First-principles data

C15H9NO6 (P-1) by r2SCAN+rVV10 -> electric field gradient (EFG) V_zz at nitrogen nuclei -2.33 ×10²¹ V/m², (V_xx − V_yy)/V_zz at the N site 0.49, modulus of the nitrogen nuclear quadrupole coupling e²Qq/h 1.15 MHz, highest N NQR frequency 1.00 MHz
Ba2Pd4In5 (Fmmm) by r2SCAN meta-GGA -> electric field gradient (EFG) V_zz at barium nuclei 7.33 ×10²¹ V/m², (V_xx − V_yy)/V_zz at the Ba site 0.83, modulus of the barium nuclear quadrupole coupling e²Qq/h 41.8 MHz, highest Ba NQR frequency 23.2 MHz, electric field gradient (EFG) V_zz at palladium nuclei -3.05 ×10²¹ V/m², (V_xx − V_yy)/V_zz at the Pd site 0.04
Na3Ca2WO6 (C2/m) by r2SCAN+U -> electric field gradient (EFG) V_zz at calcium nuclei 2.72 ×10²¹ V/m², (V_xx − V_yy)/V_zz at the Ca site 0.13, modulus of the calcium nuclear quadrupole coupling e²Qq/h 2.68 MHz, highest Ca NQR frequency 0.573 MHz, electric field gradient (EFG) V_zz at tungsten nuclei 2.93 ×10²¹ V/m², (V_xx − V_yy)/V_zz at the W site 0.11
delafossite TlYbSe2 by r2SCAN+rVV10 -> electric field gradient (EFG) V_zz at thallium nuclei -5.70 ×10²¹ V/m², (V_xx − V_yy)/V_zz at the Tl site 0.12, electric field gradient (EFG) V_zz at selenium nuclei 10.4 ×10²¹ V/m², (V_xx − V_yy)/V_zz at the Se site 0.03
NaGd2TaO6 (P2_1/c) by r2SCAN meta-GGA -> electric field gradient (EFG) V_zz at sodium nuclei -1.05 ×10²¹ V/m², (V_xx − V_yy)/V_zz at the Na site 0.82, modulus of the sodium nuclear quadrupole coupling e²Qq/h 2.65 MHz, highest Na NQR frequency 1.46 MHz, electric field gradient (EFG) V_zz at gadolinium nuclei 19.5 ×10²¹ V/m², (V_xx − V_yy)/V_zz at the Gd site 0.97
Sr4SnBi (P4/mmm) by r2SCAN meta-GGA -> electric field gradient (EFG) V_zz at bismuth nuclei -0.57 ×10²¹ V/m², (V_xx − V_yy)/V_zz at the Bi site 0.00, modulus of the bismuth nuclear quadrupole coupling e²Qq/h 5.86 MHz, highest Bi NQR frequency 0.976 MHz
K2MgPb (Cmcm) by r2SCAN meta-GGA -> electric field gradient (EFG) V_zz at potassium nuclei -1.03 ×10²¹ V/m², (V_xx − V_yy)/V_zz at the K site 0.51, modulus of the potassium nuclear quadrupole coupling e²Qq/h 1.50 MHz, highest K NQR frequency 0.784 MHz, electric field gradient (EFG) V_zz at magnesium nuclei -3.67 ×10²¹ V/m², (V_xx − V_yy)/V_zz at the Mg site 0.08
LuBi2O4I (P4/mmm) by r2SCAN meta-GGA -> electric field gradient (EFG) V_zz at iodine nuclei 15.9 ×10²¹ V/m², (V_xx − V_yy)/V_zz at the I site 0.00, modulus of the iodine nuclear quadrupole coupling e²Qq/h 265 MHz, highest I NQR frequency 79.5 MHz
Pb(SeH)I (P6_3mc) by r2SCAN+rVV10 -> electric field gradient (EFG) V_zz at lead nuclei 6.64 ×10²¹ V/m², (V_xx − V_yy)/V_zz at the Pb site 0.00, electric field gradient (EFG) V_zz at hydrogen nuclei 1.70 ×10²¹ V/m², (V_xx − V_yy)/V_zz at the H site 0.00, modulus of the hydrogen nuclear quadrupole coupling e²Qq/h 0.118 MHz, highest H NQR frequency 0.088 MHz
W6Mn6C (Fd-3m) by r2SCAN meta-GGA -> electric field gradient (EFG) V_zz at tungsten nuclei 11.2 ×10²¹ V/m², (V_xx − V_yy)/V_zz at the W site 0.05, electric field gradient (EFG) V_zz at carbon nuclei 0.33 ×10²¹ V/m², (V_xx − V_yy)/V_zz at the C site 0.00
Ca3AgGa3Ge2 (P-62m) by r2SCAN meta-GGA -> electric field gradient (EFG) V_zz at calcium nuclei 0.92 ×10²¹ V/m², (V_xx − V_yy)/V_zz at the Ca site 0.98, modulus of the calcium nuclear quadrupole coupling e²Qq/h 0.906 MHz, highest Ca NQR frequency 0.174 MHz, electric field gradient (EFG) V_zz at silver nuclei -2.68 ×10²¹ V/m², (V_xx − V_yy)/V_zz at the Ag site 0.00
Ni3Sb2Se2 (C2/m) by r2SCAN meta-GGA -> electric field gradient (EFG) V_zz at selenium nuclei 1.88 ×10²¹ V/m², (V_xx − V_yy)/V_zz at the Se site 0.29
Cr2Am(P2O7)2 (P-1) by r2SCAN+U -> electric field gradient (EFG) V_zz at chromium nuclei 0.61 ×10²¹ V/m², (V_xx − V_yy)/V_zz at the Cr site 0.32, modulus of the chromium nuclear quadrupole coupling e²Qq/h 2.23 MHz, highest Cr NQR frequency 1.13 MHz
Cu6OF11 (P1) by r2SCAN meta-GGA -> electric field gradient (EFG) V_zz at oxygen nuclei -14.5 ×10²¹ V/m², (V_xx − V_yy)/V_zz at the O site 0.64, modulus of the oxygen nuclear quadrupole coupling e²Qq/h 8.98 MHz, highest O NQR frequency 2.52 MHz
CBr3F (Pnma) by r2SCAN+rVV10 -> electric field gradient (EFG) V_zz at carbon nuclei 1.27 ×10²¹ V/m², (V_xx − V_yy)/V_zz at the C site 0.11, electric field gradient (EFG) V_zz at fluorine nuclei 28.8 ×10²¹ V/m², (V_xx − V_yy)/V_zz at the F site 0.02
Ni6In2N (P4/mmm) by r2SCAN meta-GGA -> electric field gradient (EFG) V_zz at indium nuclei 0.65 ×10²¹ V/m², (V_xx − V_yy)/V_zz at the In site 0.00, modulus of the indium nuclear quadrupole coupling e²Qq/h 12.2 MHz, highest In NQR frequency 2.03 MHz, electric field gradient (EFG) V_zz at nitrogen nuclei 1.42 ×10²¹ V/m², (V_xx − V_yy)/V_zz at the N site 0.00
YbMg2RuH8 (P-3m1) by r2SCAN meta-GGA -> electric field gradient (EFG) V_zz at magnesium nuclei -0.46 ×10²¹ V/m², (V_xx − V_yy)/V_zz at the Mg site 0.00, modulus of the magnesium nuclear quadrupole coupling e²Qq/h 2.20 MHz, highest Mg NQR frequency 0.660 MHz, electric field gradient (EFG) V_zz at ruthenium nuclei 0.93 ×10²¹ V/m², (V_xx − V_yy)/V_zz at the Ru site 0.00
Fe2SbTe3 (Pm) by r2SCAN meta-GGA -> electric field gradient (EFG) V_zz at antimony nuclei 28.2 ×10²¹ V/m², (V_xx − V_yy)/V_zz at the Sb site 0.59, modulus of the antimony nuclear quadrupole coupling e²Qq/h 370 MHz, highest Sb NQR frequency 105 MHz
AgGaP2Se6 (P-31c) by r2SCAN+rVV10 -> electric field gradient (EFG) V_zz at silver nuclei -1.99 ×10²¹ V/m², (V_xx − V_yy)/V_zz at the Ag site 0.00, electric field gradient (EFG) V_zz at gallium nuclei -1.27 ×10²¹ V/m², (V_xx − V_yy)/V_zz at the Ga site 0.00, modulus of the gallium nuclear quadrupole coupling e²Qq/h 5.25 MHz, highest Ga NQR frequency 2.62 MHz
Sr2FePdO6 (R-3) by r2SCAN+U -> electric field gradient (EFG) V_zz at strontium nuclei 2.66 ×10²¹ V/m², (V_xx − V_yy)/V_zz at the Sr site 0.00, modulus of the strontium nuclear quadrupole coupling e²Qq/h 19.6 MHz, highest Sr NQR frequency 3.26 MHz, electric field gradient (EFG) V_zz at iron nuclei 0.41 ×10²¹ V/m², (V_xx − V_yy)/V_zz at the Fe site 0.00
Gd3O4Cl (Cmcm) by r2SCAN meta-GGA -> electric field gradient (EFG) V_zz at chlorine nuclei -3.94 ×10²¹ V/m², (V_xx − V_yy)/V_zz at the Cl site 0.69, modulus of the chlorine nuclear quadrupole coupling e²Qq/h 7.79 MHz, highest Cl NQR frequency 4.20 MHz
RbTaH2Cl8 (P-1) by r2SCAN+rVV10 -> electric field gradient (EFG) V_zz at rubidium nuclei -2.95 ×10²¹ V/m², (V_xx − V_yy)/V_zz at the Rb site 0.45, modulus of the rubidium nuclear quadrupole coupling e²Qq/h 9.53 MHz, highest Rb NQR frequency 4.93 MHz, electric field gradient (EFG) V_zz at tantalum nuclei -3.20 ×10²¹ V/m², (V_xx − V_yy)/V_zz at the Ta site 0.94
Mg3Pt12In (P4/mmm) by r2SCAN meta-GGA -> electric field gradient (EFG) V_zz at indium nuclei 1.35 ×10²¹ V/m², (V_xx − V_yy)/V_zz at the In site 0.00, modulus of the indium nuclear quadrupole coupling e²Qq/h 25.1 MHz, highest In NQR frequency 4.19 MHz
K2Na2ZnAs2 (R-3m) by r2SCAN+rVV10 -> electric field gradient (EFG) V_zz at arsenic nuclei 5.52 ×10²¹ V/m², (V_xx − V_yy)/V_zz at the As site 0.00, modulus of the arsenic nuclear quadrupole coupling e²Qq/h 41.5 MHz, highest As NQR frequency 20.7 MHz